DFT results

B2GP-PLYP-D3(BJ)//ωB97X-D3(BJ) gives the gas-phase dissociative ionization e⁻ + MoO2Cl(OEt) → MoO2(OEt)⁺ + Cl + 2 e⁻ (remark: not checked against measurements) a minimum energy thermochemically required for the reaction at 0 K of 12.63 eV. r²SCAN-D4//ωB97X-D3(BJ) predicts that the dissociative (e,2e) reaction of gas-phase GaF$_3$(CO) leading to neutral GaF$_2$(CO) and the F⁺ ion (remark: not checked against measurements) has a minimum energy thermochemically required for the reaction at 0 K of 22.88 eV. r²SCAN-D4//ωB97X-D3(BJ) gives the gas-phase dissociative electron attachment e⁻ + IrO2 → IrO⁻ + O (remark: not checked against measurements) a minimum energy thermochemically required for the reaction at 0 K of 3.56 eV. CCSD(T)//ωB97X-D3(BJ) predicts that the gas-phase dissociative electron attachment e⁻ + NMe → N + CH3⁻ (remark: not checked against measurements) has a minimum energy thermochemically required for the reaction at 0 K of 2.95 eV. CCSD(T)//ωB97X-D3(BJ) gives the gas-phase dissociative ionization e⁻ + GeH2(CO) → GeH(CO) + H⁺ + 2 e⁻ (remark: not checked against measurements) a minimum energy thermochemically required for the reaction at 0 K of 16.39 eV. CCSD(T)//ωB97X-D3(BJ) predicts that the gas-phase dissociative ionization e⁻ + SiCpF → SiCp + F⁺ + 2 e⁻ (remark: not checked against measurements) has a minimum energy thermochemically required for the reaction at 0 K of 23.64 eV. PBE0-D3(BJ)//ωB97X-D3(BJ) predicts that the gas-phase dissociative ionization e⁻ + nBuOH → CH3CH2CH2CH2O⁺ (rearranged) + H + 2 e⁻ (parent molecule: 1-butanol) has a minimum energy thermochemically required for the reaction at 0 K of 10.30 eV. PBE0-D3(BJ)//ωB97X-D3(BJ) predicts that the process e⁻ + Al(GeH3)Cl2 → AlCl2⁻ + GeH3 (DEA, gas phase) (remark: not checked against measurements) has a minimum energy thermochemically required for the reaction at 0 K of 0.65 eV. CCSD(T)//ωB97X-D3(BJ) gives the gas-phase dissociative electron attachment e⁻ + Se(OEt)2 → Se(OEt) + OEt⁻ (remark: not checked against measurements) a minimum energy thermochemically required for the reaction at 0 K of 0.86 eV. CCSD(T)//ωB97X-D3(BJ) gives the gas-phase dissociative electron attachment e⁻ + IrF3(OH) → IrF2(OH)⁻ + F (remark: not checked against measurements) a minimum energy thermochemically required for the reaction at 0 K of 1.04 eV. CCSD(T)//ωB97X-D3(BJ) predicts that the gas-phase ion-pair formation e⁻ + nPrCOOH → CH3CH2CHC(O)OH⁺ (rearranged) + H⁻ + e⁻ (parent molecule: butyric acid) (remark: not checked against measurements) has a minimum energy thermochemically required for the reaction at 0 K of 9.98 eV. PBE0-D3(BJ)//ωB97X-D3(BJ) predicts that the gas-phase dissociative ionization e⁻ + InCl3(PMe3) → InCl3 + PMe3⁺ + 2 e⁻ (remark: not checked against measurements) has a minimum energy thermochemically required for the reaction at 0 K of 9.16 eV. B2GP-PLYP-D3(BJ)//ωB97X-D3(BJ) gives the gas-phase dissociative ionization e⁻ + CoCl2(NCMe) → CoCl2⁺ + MeCN + 2 e⁻ (NCMe: acetonitrile) (remark: not checked against measurements) a minimum energy thermochemically required for the reaction at 0 K of 11.54 eV. ωB97M-V//ωB97X-D3(BJ) predicts that the gas-phase dissociative electron attachment e⁻ + SnCl3(OEt) → SnCl3 + OEt⁻ (remark: not checked against measurements) has a minimum energy thermochemically required for the reaction at 0 K of 1.48 eV. CCSD(T)//ωB97X-D3(BJ) gives the gas-phase dissociative ionization e⁻ + AlH2(OtBu) → AlH2 + OtBu⁺ (rearranged) + 2 e⁻ (remark: not checked against measurements) a minimum energy thermochemically required for the reaction at 0 K of 11.03 eV. PBE0-D3(BJ)//ωB97X-D3(BJ) gives the dissociative (e,2e) reaction of gas-phase AlI$_2$ leading to neutral AlI and the I⁺ ion (remark: not checked against measurements) a minimum energy thermochemically required for the reaction at 0 K of 12.21 eV. B2GP-PLYP-D3(BJ)//ωB97X-D3(BJ) gives the gas-phase dissociative electron attachment e⁻ + MoCpMe2 → MoCpMe + CH3⁻ (remark: not checked against measurements; a ground state's spin is unsure) a minimum energy thermochemically required for the reaction at 0 K of 2.28 eV. r²SCAN-D4//ωB97X-D3(BJ) gives the gas-phase DEA reaction GaClBr + e⁻ → GaBr + Cl⁻ (remark: not checked against measurements) a minimum energy thermochemically required for the reaction at 0 K of -1.27 eV. ωB97M-V//ωB97X-D3(BJ) predicts that the gas-phase dissociative electron attachment e⁻ + ZnMe(iBu) → Zn(iBu)⁻ + CH3 (remark: not checked against measurements) has a minimum energy thermochemically required for the reaction at 0 K of 2.35 eV. CCSD(T)//ωB97X-D3(BJ) gives the gas-phase ion-pair formation e⁻ + Ru(O)H → RuH⁺ + O⁻ + e⁻ (remark: not checked against measurements; some of this molecule's thresholds have a large triples correction; a ground state's spin is unsure) a minimum energy thermochemically required for the reaction at 0 K of 11.75 eV. r²SCAN-D4//ωB97X-D3(BJ) gives the gas-phase dissociative electron attachment e⁻ + Si(NSi2H6) → Si⁻ + NSi2H6 (remark: not checked against measurements) a minimum energy thermochemically required for the reaction at 0 K of 2.81 eV. ωB97M-V//ωB97X-D3(BJ) gives the gas-phase ion-pair formation e⁻ + SnH2 → SnH⁺ + H⁻ + e⁻ (remark: not checked against measurements) a minimum energy thermochemically required for the reaction at 0 K of 9.09 eV. PBE0-D3(BJ)//ωB97X-D3(BJ) gives the gas-phase ion-pair formation e⁻ + SiCpMe3 → SiCpMe2⁺ + CH3⁻ + e⁻ (remark: not checked against measurements) a minimum energy thermochemically required for the reaction at 0 K of 9.31 eV. r²SCAN-D4//ωB97X-D3(BJ) predicts that the gas-phase electron-impact dissociative ionization IrBr(CO)$_2$ + e⁻ → CO⁺ + IrBr(CO) + 2e⁻ (remark: not checked against measurements; includes a large, rough spin-orbit shift) has a minimum energy thermochemically required for the reaction at 0 K of 16.76 eV.